Calculated properties

[TASK] near-interfacial germanium vacancy in a SiO2/Si0.5Ge0.5 heterostructure ((001) orientation, Si0.5Ge0.5 strained to match Si), in the Si0.5Ge0.5, 6.4 Å away from interface 1, site bonded to 2 germanium and 2 silicon atoms (remark: one site in one model; shallow levels aren't counted; a nearby site is lower; a lower state of another sort isn't counted): stable charge with the Fermi level at the VBM of Si0.5Ge0.5 = 0.00 e, stable charge with the Fermi level at the CBM of Si0.5Ge0.5 = -2 e